{"formula": "(0001)-oriented InGaO3 surface", "sg": "R-3", "case": "film thickness 18.8 Å", "xc": "GGA-PBEsol", "average nearest-neighbour interatomic distance [angstrom]": 1.986, "slab thickness d between the centres of the outermost atoms [angstrom]": 16.71, "shortest interatomic contact [angstrom]": 1.918}
{"formula": "Sn3STe2", "sg": "P-3m1", "case": "neutral Sn vacancy (next to 3 S and 3 Te), 24-atom cell", "xc": "GGA-PBEsol", "calculated HOMO-LUMO gap [eV]": 0.000}
{"formula": "cubic Ca2Si", "xc": "LDA", "G_VRH [GPa]": 26.28, "modulus of elasticity (Hill average) [GPa]": 65.15, "single-crystal elastic constant C11 [GPa]": 90.34, "single-crystal elastic constant C12 [GPa]": 17.34, "single-crystal elastic constant C44 [GPa]": 21.04, "ν_H": 0.239}
{"formula": "(010)-oriented FeSb2 surface", "sg": "Pnnm", "case": "film thickness 6.5 Å", "xc": "MACE-MPA-0 (machine-learned potential)", "surface energy γ [J m-2]": 0.85}
{"formula": "HfTaC2", "sg": "P4/mmm", "xc": "GGA-PBE", "cell length a [angstrom]": 3.229, "c [angstrom]": 4.545, "ρ_calc [g cm⁻³]": 13.44, "average nearest-neighbour interatomic distance [angstrom]": 2.272, "shortest interatomic contact [angstrom]": 2.272, "experiment": "Ta0.5Hf0.5C (alloy, rock salt, Fm-3m): density = 13.6 g/cm³ (X-ray diffraction)"}
{"formula": "sulvanite NbCu3S4", "sg": "P-43m", "case": "neutral Nb vacancy, supercell size: 32 atoms", "xc": "r²SCAN", "total magnetic moment per cell [Bohr magnetons]": 1, "maximum local spin moment [Bohr magnetons]": 0.108}
{"formula": "(110)-oriented chalcopyrite InCuTe2 surface", "case": "film thickness 8.7 Å", "xc": "HSE", "ionization energy [eV]": 5.25}
{"formula": "(11-20)-oriented Ga2CO surface", "sg": "R3m", "case": "film thickness 8.2 Å", "xc": "GGA-PBEsol", "remark": "doubtful: the gap is so narrow that the bands may be crossed or inverted", "calculated band gap [eV]": 0.10}
{"formula": "Mg5Zn2O7", "sg": "C2/m", "case": "(001) surface, 13.2 Å film", "xc": "PBE+D3", "remark": "doubtful: it includes the strain energy of another functional's geometry", "surface energy γ [J m-2]": 1.80}
{"formula": "Rh6MgP4", "sg": "P-6m2", "case": "O atom occupying a P lattice site (9-fold site), site fraction 1/12", "xc": "GGA-PBE", "remark": "doubtful: it includes the strain energy of another functional's geometry", "ΔE_sub [eV]": 2.72}
{"formula": "(100)-oriented FeB-type TiSi surface", "case": "film thickness 16.3 Å", "xc": "rev-vdW-DF2", "average DOS within approximately ±0.2 eV of the Fermi level [states/eV per atom]": 0.538}
{"formula": "(11-20)-oriented Zn2Cd3S3Se2 surface", "sg": "R3m", "case": "film thickness 8.1 Å", "xc": "GGA-PBE", "remark": "doubtful: it includes the strain energy of another functional's geometry", "surface energy γ [J m-2]": 0.31}